With PBEsol, we obtain for an indium dopant on an aluminum site (next to 6 Al, 3 Co, 2 Ni and 3 Rh) in RhCoNiAl3 (P3m1) (16.7% In doping) a unit cell dimension a of 4.138 Å, a cell length c of 5.159 Å, an average distance from the dopant site to its 14 nearest neighbors of 2.789 Å and a change in cell volume per atom of 4.967 %. With PBEsol, we obtain for ZrHfTa3Co (I4/mmm) a mean atomic volume of 17.5 Å³ per atom. With HISS, we obtain for a neutral S vacancy in a sheet of Ga2TeS (32-atom cell) (remark: doubtful) an E_vac − E_CBM of 4.48 eV. With r²SCAN+SOC, we obtain for a nitrogen dopant on a carbon site (site 3 of 7) in Hf4Nb2TiC7 (Imm2) (1/14 substitution) (remark: doubtful: it includes the strain energy of another functional's geometry) a ΔE_sub of -1.96 eV. With rev-vdW-DF2, we obtain for W3Se4STe (P1) an electron effective mass of 0.63 mₑ. Calculations on the (11-20) facet of NaCuBrI (P3m1) (8.7 Å slab) with PET-OMAD-S (machine-learned potential) yield a γ_surf of 0.12 J/m². Calculations on a scandium dopant on a titanium site in ordered Zr0.2Ti0.8 (C2/m) (1/24 substitution) with r²SCAN yield a ΔE_sub of 0.23 eV. Calculations on a neutral palladium vacancy defect (site 4 of 5) in MgSc3Pd12 (P4/mmm) (periodic cell with 32 atoms) with r²SCAN yield an average outward displacement of the defect's nearest neighbors of -0.030 Å and a largest displacement magnitude among host-lattice atoms of 0.059 Å.